DFT results

Task: estimate the TPSS result for CuAu-ordered Ga2SbAs (remark: doubtful: it includes the strain energy of another functional's geometry).
Answer: enthalpy of mixing ΔH_mix from the F-43m end members GaAs and GaSb 31.05 meV atom⁻¹